First-principles data

We ran r2SCAN+rVV10 on rocksalt-structured GaN with 8.33% of its cation sites taken by Ca and 8.33% by Hf (zero stress, one Ga40Ca4Hf4N48 special quasirandom structure (SQS)) (remark: this method missed its lab check) and found that its energy above the wurtzite phase is 597.8 meV per formula unit.